At the HSE06 level, zirconium incorporated on the yttrium sublattice next to fluorine incorporated on the oxygen sublattice (Zr_Y–F_O) in cubic Y2O3 (lowest formation energy configuration for each q) (remark: not checked against measurements) shows a change in defect formation energy at -1.5% volumetric strain under hydrostatic deformation, charge state 0 of 9 meV, a change in defect formation energy at +1.5% volumetric strain under hydrostatic deformation, charge state 0 of -13 meV, a change in defect formation energy at -2% biaxial strain in the (001) plane, most favorable orientation, charge state 0 of -14 meV, a change in defect formation energy at +2% biaxial strain in the (001) plane, most favorable orientation, charge state 0 of -64 meV, a ΔE_form (-1% strain, uniaxial stress ∥ [110], q = 0, most stable orientation) of -41 meV and a ΔE_form (+1% strain, uniaxial stress ∥ [110], q = 0, most stable orientation) of -34 meV.

According to HSE06, yttrium incorporated on the zirconium sublattice next to carbon incorporated on the oxygen sublattice (Y_Zr–C_O) in ordered Hf0.5Zr0.5O2 (Pc, #7) (ordered phase of the alloy, minimum-energy defect configuration at each q) (remark: not checked against measurements) has an E_f(strained) − E_f(unstrained) for q = +1 at EF = E_VBM, hydrostatic ΔV/V0 = -1.5% of 195 meV, an E_f(strained) − E_f(unstrained) for q = +1 at EF = E_VBM, hydrostatic ΔV/V0 = +1.5% of -201 meV, a change in defect formation energy at -2% biaxial strain in the (001) plane for charge state +1, with the Fermi level at the VBM of 398 meV, a change in defect formation energy at +2% biaxial strain in the (001) plane for charge state +1, with the Fermi level at the VBM of -452 meV, a formation energy relative to the unstrained crystal at -1% strain under [100] uniaxial stress, charge +1, Fermi energy at the valence band edge of 5 meV and a formation energy relative to the unstrained crystal at +1% strain under [100] uniaxial stress, charge +1, Fermi energy at the valence band edge of -6 meV.

According to HSE06, cadmium incorporated on the gallium sublattice (Cd_Ga) in CuAu-type In0.5Ga0.5As (ordered phase of the alloy, minimum-energy defect configuration at each q) (remark: not checked against measurements) has an E_f(strained) − E_f(unstrained) for q = -1 at EF = E_VBM, hydrostatic ΔV/V0 = -1.5% of 61 meV, an E_f(strained) − E_f(unstrained) for q = -1 at EF = E_VBM, hydrostatic ΔV/V0 = +1.5% of -60 meV, a change in defect formation energy at -2% biaxial strain in the (001) plane for charge state -1, with the Fermi level at the VBM of 33 meV, a change in defect formation energy at +2% biaxial strain in the (001) plane for charge state -1, with the Fermi level at the VBM of -86 meV, a formation energy at -1% strain under uniaxial stress along [100] (tetragonal axes) relative to the unstrained crystal, charge state -1, Fermi level at the valence band maximum of -29 meV and a formation energy at +1% strain under uniaxial stress along [100] (tetragonal axes) relative to the unstrained crystal, charge state -1, Fermi level at the valence band maximum of -47 meV.

At the HSE06 level, iron incorporated on the gallium sublattice next to cadmium incorporated on the gallium sublattice (Fe_Ga–Cd_Ga) in GaN (lowest formation energy configuration for each q) (remark: the spin is unsure; not checked against measurements) shows an E_f(strained) − E_f(unstrained) for q = +1 at EF = E_VBM, hydrostatic ΔV/V0 = -1.5% of 156 meV, an E_f(strained) − E_f(unstrained) for q = +1 at EF = E_VBM, hydrostatic ΔV/V0 = +1.5% of -156 meV, a change in defect formation energy at +2% biaxial strain in the (001) plane for charge state +1, with the Fermi level at the VBM of -300 meV, a formation enthalpy change of the defect in charge state +1 with uniaxial loading along [100] to -1% strain, preferred orientation, Fermi energy at the valence-band edge of 76 meV and a formation enthalpy change of the defect in charge state +1 with uniaxial loading along [100] to +1% strain, preferred orientation, Fermi energy at the valence-band edge of -50 meV.